HSE06 predicts that the W interstitial (W_i) in B-Nb2O5 (space group C2/c) (μ_i = μ_i(pure element) for every species) (remark: a lower state may be missing; a hybrid suits this metal reservoir poorly; not checked against measurements) has a defect formation energy of the +2 charge state for E_F at the valence band edge of -5.15 eV and a defect formation energy of the 0 charge state for E_F at the valence band edge of 1.94 eV.
r²SCAN predicts that a B–Ti defect pair (B_Mg–Ti_Mg) in magnesium oxide (MgO) (most stable geometry for each charge state) (remark: the supercell may bias an open shell's anisotropy; not checked against measurements) has a (dE_f/dε_∥)_min over orientations, (001) biaxial strain, tension positive, q = +2, E_F = E_VBM of -104 meV/%, a (dE_f/dε_∥)_max over orientations, (001) biaxial strain, tension positive, q = +2, E_F = E_VBM of -60 meV/%, a strain sensitivity of the defect formation energy under [110] uniaxial tensile stress, signed minimum over orientations (q = +2, Fermi level at VBM) of -72 meV/% and a max ∂E_form/∂ε for [110] uniaxial stress, tension positive, maximum taken over orientations, charge state q = +2, ε_F = VBM of -9 meV/%.
r2SCAN+rVV10 gives the band of the antisymmetric C-H stretch of CH3 bonded to Al (2 modes per cell) at the reacting site after the step AlMe3 → AlMe2* + Me* on adsorbate-free Mo(110) (in-plane cell area of 1.1 nm²) (remark: the product may have lower forms) a mean bond distance of the stretching bonds of 1.095 Å and a Cartesian force constant of the bonded pair projected onto the bond axis of 30.0 eV/Å².
r2SCAN+rVV10 gives a surface O atom (bonded to Ti, and to Ti of the adsorbate; 0.1 Å below the adsorbate-free surface's top heavy atom; one of 2 alike) beside the adsorbed product of the step (O)2Ti(OiPr)2* + H2O → (O)2Ti(OH)(OiPr)* + iPrOH (earlier: Ti(OiPr)4 binds at O-H and loses OiPr as iPrOH, then the grafted group loses OiPr as iPrOH to another O-H) on hydroxylated anatase TiO2(001), with 4.7 terminal OH per nm² (coverage 0.78 per nm²) (remark: the real surface's full reconstruction is left out; the product may have lower forms) an O–Ti bond length of 1.78 Å and an oxygen–titanium bond distance to the adsorbate of 1.80 Å.
r2SCAN+rVV10 gives the reaction La(SCH3)2* + Cl* → La vacancy + LaCl(SCH3)2(g) at a top La atom (originally bonded to 8 Cl) on (10-10) LaCl3 (surface area of 1.96 nm² per cell) (remark: not checked against measurements) an etch product desorption energy of 5.76 eV.
rev-vdW-DF2 predicts that the band of the antisymmetric N-C stretch of CH3 bonded to N (3 modes per cell) at the reacting site after the step La-O-H* + Hf(NMe2)4 → La-O-Hf(NMe2)3* + HNMe2 (earlier: LaCp3 binds at O-H and loses Cp as CpH, then H2O replaces the grafted group's Cp with OH, releasing CpH (twice)) on α-cristobalite SiO2(101) with 4.9 single silanols per nm² (1.6 nm² cell) (remark: other bonds also changed, which the equation doesn't show; the product may have lower forms) has a mean bond distance of the stretching bonds of 1.457 Å.
transition-state theory on RPBE with PBEsol's prefactor gives an isolated Pt adatom at a close-packed step edge of Ta(110) (remark: the same calculation in r2SCAN+rVV10 missed its lab check on barriers) a terrace diffusion hop rate per path at 25 °C of 26 s⁻¹, a terrace diffusion hop rate per path at 100 °C of 3500 s⁻¹, a terrace diffusion hop rate per path at 250 °C of 970000 s⁻¹ and a terrace diffusion hop rate per path at 400 °C of 2.2e+07 s⁻¹.
r2SCAN+rVV10//rev-vdW-DF2 predicts that the step Al(hfac)(CH3)* → Al(CH3)* + hfac* on the Rh(100) surface (hfac: hexafluoroacetylacetonate) (remark: this method puts whole depositions too far uphill) has a reaction energy relative to isolated adsorbed species, without coadsorbate interactions of 0.64 eV.
r²SCAN predicts that ZrO2 in the tetragonal P42/nmc structure with Sc replacing 12.5% of the cations, charge-balanced by vacancies on 3.12% of the O sites (epitaxially strained to the (111) plane of the polar phase at -2% biaxial strain, in its own lowest-energy orientation, single Zr28Sc4O62 SQS) (remark: the same calculation in r2SCAN+rVV10 missed its lab check) has an energy relative to the antipolar Pbca film of -27.6 meV per formula unit.
ωB97M-V/SMD//B3LYP-D4 predicts that the aqueous cleavage of the Ga-N bond of GaCl2(H2O)-NH2 (a cluster model of GaN) by HBr (3 further explicit waters, etchant at 1 mol/L, its parts already together, a path on which the metal first binds the new group) (remark: this method missed its lab check; the metal has fewer neighbors than in many solids, so may react far more easily than its film; the metal may hold too few waters; ωB97M-V's barriers on metals are below measured ones) has a log10(k_Eyring/s⁻¹) per bond at 25 °C with 1 mol/L pre-associated etchant of 4.4.
PBE0-D3(BJ)/SMD//B3LYP-D4 with 12 explicit outer waters gives aqueous complex formation ([Fe(C2H8N2)(H2O)4]^2+ + C2H8N2 = [Fe(C2H8N2)2(H2O)2]^2+ + 2 H2O) (ligand, in any protonation state: ethylenediamine) (remark: the same calculation in ωB97M-V/SMD missed its lab check; the method's mean absolute error on like measurements is 3.3 log units; a structure keeps a stray imaginary mode) a decadic logarithm of the complexation constant at 25 °C of 7.9.
HSE06 ΔSCF on r2SCAN+rVV10 geometries gives a C atom (bonded to 3 H and Si; one of 3 alike) of intact adsorbed SiMe3Cl on clean (010) surface of β-Ga2O3 (θ = 0.73 nm⁻²) (remark: not checked against measurements; the surface is metastable, as it has a lower form; at best metastable, as a reacted form is lower) a C 1s binding energy shift relative to C bonded to 3 H and one Si in gas-phase SiMe3Cl of 0.70 eV.
HSE06 on r2SCAN geometries predicts that an O atom (bonded to 1 In and 3 Zn; 3.09 Å from the defect) at interstitial H (charge -1; as a hydroxyl; nearest metals Zn at 2.0 Å, Zn at 2.3 Å, Zn at 2.5 Å, Zn at 2.5 Å and Zn at 2.8 Å) in amorphous InZnO_x (In/Zn = 1/5) (remark: such values missed their lab check; a learned potential made the glass; it may ionize in a larger cell; metals trap two of the electrons, and in HSE06 such forms are almost never as stable as charge +1; the sign means little, as η is near 1) has a ¹⁷O QCC (C_Q) of 2.15 MHz.
r2SCAN+rVV10 gives one Ta atom on free-standing monolayer h-BN with a single B vacancy, at 2% biaxial tension (where it lands) (remark: this method missed its lab check) an atom–sheet distance, measured from the sheet's mid-plane of 1.17 Å.
PBEsol on rescaled r2SCAN geometries gives an unsupported (0001) film with a thickness of 1.11 nm, made of molybdenum phosphide (MoP) (space group P-6m2) (7 atomic layers thick, Mo-terminated top and bottom, top side covered with 5.5 ordered Cl adatoms per nm², current in the [11-20] direction at 300 K) (remark: not checked against measurements; the adsorbed atoms are so close that they probably repel and overlap) a width-normalised Sharvin conductance G_Sh/W of 8.26 G₀/nm, a ballistic conductance per unit cross-sectional area of 0.579 ×10¹⁵ S/m², a bulk-normalized ballistic conductance per area of 0.922, a conductivity relative to bulk at the same constant relaxation time of 0.393 and a ballistic conductance relative to the clean film along the same crystal direction of 0.849.
r2SCAN with semicore states predicts that an In atom (bonded to 6 O at 2.13 to 2.24 Å) in a-In–Ga–Zn–O with cation ratio In:Ga:Zn = 10:1:1 (defect-free, melt-quenched sample 5) (remark: such values missed their lab check, which had only other elements; a learned potential made the glass) has a quadrupole coupling constant C_Q of ¹¹⁵In of 105 MHz.
r²SCAN predicts that Cl at a vacancy trap on the Ni sublattice of Ni2Al3 intermetallic (space group P-3m1) (Cl coordinated by 4 Al) (remark: rough, from a coarse k-mesh) has a relaxation volume of 13.4 Å^3.
RPBE//r2SCAN+rVV10 gives the reaction O-H* + Ti(NMe2)4 → O-Ti(NMe2)3* + HNMe2 (first ligand exchange) on hydroxylated bixbyite Y2O3(111) surface with a bridging OH density of 3.1 nm⁻² (A = 1.94 nm² per surface cell) (remark: not checked against measurements; other bonds change too) a pre-reaction adsorption energy, negative when bound of 0.75 eV.
r²SCAN predicts that a N–Re defect pair (N_Se–Re_W) in 2H-WSe2 (polytype 2H, measured unit-cell dimensions, charge q = 0) (remark: such values missed their lab check, which had only other elements) has an initial-state W 4f core-level binding-energy shift relative to the perfect crystal, averaged over 2 atoms 2.4 Å from the defect center of 0.14 eV, a Se 3d binding energy shift relative to defect-free bulk in the initial-state approximation (single atom 2.5 Å from the defect centre) of 0.15 eV, an initial-state Se 3d core-level binding-energy shift relative to the perfect crystal, averaged over 2 atoms 2.7 Å from the defect center of 0.17 eV, an initial-state Se 3d core-level binding-energy shift relative to the perfect crystal, averaged over 2 atoms 3.3 Å from the defect center of 0.25 eV, an initial-state W 4f core-level binding-energy shift relative to the perfect crystal, averaged over 2 atoms 3.5 Å from the defect center of 0.12 eV and an initial-state Se 3d core-level binding-energy shift relative to the perfect crystal, averaged over 2 atoms 3.5 Å from the defect center of -0.08 eV.
r²SCAN predicts that a Cl–H defect pair (Cl_Se–H_i) in zinc selenide (ZnSe) (charge 0, C2v symmetry, local vibrational mode: the 4th highest of 4) (remark: may lie within the host's longitudinal optical band) has a harmonic vibrational wavenumber of 253 1/cm.
r²SCAN predicts that an unsupported (111) film with a thickness of 3.11 nm, made of Ir (space group Fm-3m) (14 atomic layers thick, top surface covered by an ordered nitrogen overlayer at 7.8 atoms nm⁻²) (remark: not checked against measurements; the adsorbed layer is unstable against desorbing as molecules) has a nitrogen adsorption energy ΔE_ads per adatom (referenced to ½ N2, negative if favorable, without zero-point correction) of 0.25 eV.
rev-vdW-DF2 gives the reaction AlI2* + CuI* → AlI3* + Cu* on Al/Cu-terminated η2-CuAl(001) (axes b < c < a) (remark: this method puts whole depositions too far uphill) a reaction energy relative to isolated adsorbed species, without coadsorbate interactions of 0.37 eV.
harmonic transition-state theory on rev-vdW-DF2 predicts that the reaction SiClCH2CHCH2* → CH2CHCH2* + SiCl* on Co/Si-terminated CoSi2(110) (remark: this method missed its lab check on barriers; a lower minimum than the products' lies just after the saddle) has a log₁₀(k_−1/s⁻¹), reverse step, per site with θ = 1 for each reacting adsorbate, T = 300 °C of 3.3.
r²SCAN predicts that vacancy-mediated Sc diffusion in zirconium silicide (ZrSi2) (space group Cmcm) (substitutional on the Zr site, bound to V_Zr, lattice parameters c < a < b) has a QTAIM (Bader) net atomic charge of Sc at the saddle point of 1.46 e, a m_Sc at the TS of 0 Bohr magnetons, a relaxation volume at the saddle point of 3.8 Å^3 and a closest Sc-Si contact in the saddle-point configuration of 2.70 Å.